First-principles data

B3LYP-D4/C-PCM with no outer waters predicts that aqueous [WO2F2(OH)2]³⁻ (octahedral, doublet) has a shortest W–F bond distance of 2.109 Å, a longest W–F bond length of 2.134 Å, a minimum W–oxo bond distance of 1.793 Å, a longest tungsten–oxo bond length of 1.850 Å and a W–O(hydroxo) bond length of 2.077 Å.